Computed values

We ran r2SCAN+SOC on the AgBaSb (1 0 0) surface (I4₁md) (film 9.4 angstroms in thickness) (remark: doubtful: it includes the strain energy of another functional's geometry) and found that its surface energy is 0.78 J m⁻². We ran DFT-PBEsol on the (100) surface of W5Ag3 (Immm) (5.0 Å film) (remark: doubtful: the cell's symmetry or starting geometry may have kept it from a lower structure) and found that its surface energy is 2.54 J m⁻². When the AlAu₄Mg₂Sr (10-10) surface (R-3m) (film 5.2 angstroms in thickness) is calculated with DFT-PBEsol, the surface energy is 0.92 J m⁻². We ran r2SCAN+SOC on the SnRu₆Hf₅ (0 0 1) surface (Immm) (film 13.6 angstroms in thickness) (remark: doubtful: it includes the strain energy of another functional's geometry) and found that its surface energy is 2.77 J m⁻².